[r²SCAN] Cu3As [Pmmn]: ε′(633 nm) = -0.73, ε″(633 nm) = 31
[r²SCAN+U+rVV10] cubic Li₄MnBr₆F [F-43m, cubic]: ħω_p (intraband, unscreened) = 0.93 eV, lowest plasmon excitation energy = 1.36 eV, transparency window width above the plasmon energy = 2.94 eV, solar absorptance αs (opaque) = 88 %, T_vis of a 10 nm film = 95 %, average interband dielectric loss factor ε″ over the 800–2500 nm band = 2.8